First-principles data

Task: estimate the DFT (r2SCAN) result for the (110) surface of Mg2Au in Pnma.
Answer: work function Φ 3.72 eV

Task: estimate the DFT (r2SCAN) result for the (210) surface of orthorhombic WCoP in Pnma (non-spin-polarized).
Answer: work function Φ 4.62 eV

Q: What does r2SCAN+rVV10 give for the (0001) surface of hexagonal BaThAu₄ in P6/mmm?
A: The work function Φ is 1.94 eV.

Q: What does DFT (PBE) give for the (001) surface of CsCu4S3 in P4/mmm?
A: The work function Φ is 1.34 eV.

Task: estimate the DFT (PBE) result for the (112) surface of tetragonal La₂Sb in I4/mmm.
Answer: work function Φ 2.92 eV

Q: What does DFT (r2SCAN) give for the (011) surface of ReIr in Pmma?
A: The work function Φ is 5.01 eV.

Task: estimate the DFT (r2SCAN) result for the (001) surface of Ir2AlSi in I4/mmm.
Answer: work function Φ 4.14 eV

Q: What does r2SCAN+rVV10 give for the (001) surface of orthorhombic Ac₂RuGa in Pmmn?
A: The work function Φ is 2.43 eV.

Q: What does DFT (r2SCAN) give for the (112̄0) surface of hexagonal Ba₃Ir₂Ga in P6₃/mmc?
A: The work function Φ is 2.46 eV.

Task: estimate the DFT (r2SCAN) result for the (107) surface of tetragonal Mg₄PdPt₄ in I4/mmm.
Answer: work function Φ 4.37 eV

Task: estimate the DFT (r2SCAN) result for the (001) surface of monoclinic TaMoAs₂S₄ in P2/m.
Answer: work function Φ 6.15 eV

Q: What does DFT (PBE) give for the (10-10) surface of YAuGe in P63mc?
A: The work function Φ is 2.56 eV.

Q: What does DFT (r2SCAN) give for the (130) surface of CuPtSbS2 in Cmc21?
A: The work function Φ is 5.10 eV.

Task: estimate the DFT (PBE) result for the (101̄1) surface of hexagonal NbRh₃ in P6₃/mmc.
Answer: work function Φ 4.43 eV

Task: estimate the r2SCAN+rVV10 result for the (110) surface of cubic KPt₃ in Pm3̄m.
Answer: work function Φ 2.88 eV

Q: What does r2SCAN+rVV10 give for the (0001) surface of BaPt2 in P6/mmm?
A: The work function Φ is 1.64 eV.